Within DFT (PBEsol), BeHg3Te2S2 in Amm2 is found to have a formation energy of -0.2 eV per atom.